Simulation summary

Compound	Space group	Theory	Remark	Result
Mg4ZnSSeTe3	#8	DFT (r2SCAN)	-	lowest zone-center optical phonon frequency (negative if imaginary) 49.03 cm⁻¹
La3RhAl3Sn2	#189	DFT (r2SCAN)	-	300 K lattice-scattering resistivity in the basal plane 63.84 μΩ·cm; e-ph resistivity at 300 K (I ∥ c) 52.12 μΩ·cm; electron-phonon coupling constant λ 0.296; electron mean free path at 300 K 6.595 nm
Cu4Si	#229	HISS	-	calculated band gap 0.00 eV
Nb2PtAl3	#65	DFT-PBEsol	without LO-TO splitting	highest Γ-point phonon frequency 340 cm⁻¹